Simulation summary

octafluorocyclobutane adsorbed on hydroxylated monoclinic ZrO2(-111), with 4.5 bridging OH per nm², molecularly adsorbed at 0.75 per nm²; rev-vdW-DF2//r²SCAN+rVV10 (remark: not checked against measurements); E_slab+ads − E_slab − E_ads,free: -0.42 eV
CHF3 adsorbed on amorphous HfO2 with 6.7 OH per nm², coverage 0.84 per nm², intact; ωB97M-V//r²SCAN+rVV10 (remark: not checked against measurements; one small patch, and a learned potential made the glass); E_slab+ads − E_slab − E_ads,free: -0.70 eV
NH2 on amorphous Al2O3 with fluorine at 7.2 per nm², molecularly adsorbed at 0.90 per nm²; HSE06-D3//r²SCAN+rVV10 (remark: not checked against measurements; one small patch, and a learned potential made the glass; the surface is metastable, as it has a lower form); E_slab+ads − E_slab − E_ads,free: -1.42 eV
(3-aminopropyl)triethoxysilane adsorbed on hydroxylated anatase TiO2(001), with 4.7 terminal OH per nm², coverage 0.78 per nm², intact; r²SCAN+rVV10 (remark: not checked against measurements; the real surface's reconstruction is left out); E_slab+ads − E_slab − E_ads,free: -1.88 eV